Calculated properties

beta-niobium(V) oxynitride was studied in optB86b-vdW, where its heat of formation equals -1.9 eV per atom.
calcium ferrate(IV) [P2₁/c] was studied in HSE, where its heat of formation equals -2.1 eV per atom.
Within r2SCAN+rVV10, KBeBO3 [P63/m] is found to have a heat of formation of -2.6 eV per atom.
Within r²SCAN, YRh₂Si₂ [I4/mmm] is found to have a heat of formation of -1.2 eV per atom.
Within r²SCAN, yttrium vanadate [I4₁/amd] is found to have a heat of formation of -3.3 eV per atom.
Within r²SCAN, CaNbN2 [R-3m] is found to have a heat of formation of -1.4 eV per atom.
Within GGA-PBEsol, Ti₅N₄H [I4/m] is found to have a heat of formation of -1.7 eV per atom.
ordered Zr₀.₅Ti₀.₅Se₂ [P2/m] was studied in r2SCAN+rVV10, where its heat of formation equals -1.4 eV per atom.
Within GGA-PBEsol, ZrBeB [P-6m2] is found to have a heat of formation of -0.6 eV per atom.
AlRhO₃ [R3̄] was studied in r²SCAN, where its heat of formation equals -2.0 eV per atom.
Within rev-vdW-DF2, ordered SnSe₀.₅S₀.₅ [Pmc2₁] is found to have a heat of formation of -0.5 eV per atom.
Within r2SCAN+rVV10, Rb₂SeBr₄ [P4/mmm] is found to have a heat of formation of -1.2 eV per atom.
Within r2SCAN+rVV10, RbSbP₂S₆ [P2₁] is found to have a heat of formation of -0.6 eV per atom.
Within r2SCAN+rVV10, AgNbO3 [R-3] is found to have a heat of formation of -2.1 eV per atom.
Y2OS2 [P21/c] was studied in r²SCAN, where its heat of formation equals -3.0 eV per atom.
Within r2SCAN+rVV10, TlNdSe₂ [R3̄m] is found to have a heat of formation of -1.6 eV per atom.
ordered Hg₀.₅Cd₀.₅I₂ [C2/m] was studied in HSE06+D3, where its heat of formation equals -0.5 eV per atom.
Within GGA-PBEsol, Tl₂Ga₂Te₃ [R3̄m] is found to have a heat of formation of -0.2 eV per atom.
Within r²SCAN, Sc₂TcAu [Fm3̄m] is found to have a heat of formation of -0.5 eV per atom.
Mo3O6(BO3)2 [P31m] was studied in r²SCAN, where its heat of formation equals -2.1 eV per atom.
Within r²SCAN, Sc₃Ti₂N₅ [I4/mmm] is found to have a heat of formation of -2.1 eV per atom.
Within r²SCAN, WRu₂B₅ [P3̄m1] is found to have a heat of formation of -0.3 eV per atom.
Within r²SCAN, RbAlTiO₄ [Pna2₁] is found to have a heat of formation of -3.1 eV per atom.
Within r2SCAN+rVV10, RbO₂H [Cmc2₁] is found to have a heat of formation of -1.0 eV per atom.